| compound | symmetry | theory | remark | E_form [eV/atom] |
|---|---|---|---|---|
| ordered Ta0.75Nb0.25NO | P1, triclinic | PBEsol | - | -2.00 |
| In2B2PSb3 | P3m1, trigonal | HSE06 | - | 0.25 |
| Mg4S2SeTe | Pm | PBEsol | - | -1.20 |
| AlB3Sb3As | Pm, monoclinic | PBEsol | - | 0.34 |
| Li2HgCl3I | P1, triclinic | rev-vdW-DF2 | - | -1.36 |
| Hg2Al | P63mc, hexagonal | r2SCAN | - | 0.16 |
| ZnY3N | Pmmm, orthorhombic | WC | doubtful: it includes the strain energy of another functional's geometry | -0.79 |
| Zr2NbAg | P4/mmm, tetragonal | MACE-MPA-0 (machine-learned potential) | - | -0.05 |
| ordered Ba0.5Sr0.5Cl2 | R-3m, rhombohedral | PBEsol | - | -2.61 |
| Gd3GaO6 | Cm, monoclinic | PBEsol | - | -2.98 |
| ordered Hg0.25Zn0.75Se0.25Te0.75 | R3m, rhombohedral | PBEsol | - | -0.36 |
| Ta3TiVN5 | P3m1, trigonal | LDA | doubtful: it includes the strain energy of another functional's geometry | -1.84 |